Simulation summary

DFT (r2SCAN) run on Bi2Pd4Zr3Sb2 in I-42m finished: convex hull distance ΔE_hull = 10 meV/atom, atomization energy per atom = 4.63 eV per atom, density = 8.72 g cm⁻³, SOC-corrected formation energy = -0.681 eV per atom
DFT (r2SCAN) run on AlScCa in P6_3/mmc finished: V/N = 25.0 Å³ per atom
DFT (r2SCAN) run on ScSe in P6_3/mmc finished: plasma energy = 2.51 eV, Fermi velocity v_F (rms) = 3.23 ×10⁵ m/s, electrical resistivity times electron MFP = 29.9 ×10⁻¹⁶ Ω m², smallest principal plasma frequency = 1.81 eV, largest intraband plasma frequency = 2.80 eV, electrical resistivity times electron mean free path (ρ·λ) for transport along the best axis = 25.7 ×10⁻¹⁶ Ω m²
DFT (r2SCAN) run on LiMg2RuH7 in P63/mmc finished: electric field gradient V_zz at Li = -0.28 ×10²¹ V/m², asymmetry parameter of the electric field gradient at Li = 0.00, unsigned quadrupole coupling constant (QCC) of Li = 0.274 MHz, frequency of the uppermost Li NQR line = 0.137 MHz, electric field gradient V_zz at Mg = -0.50 ×10²¹ V/m², asymmetry parameter of the electric field gradient at Mg = 0.00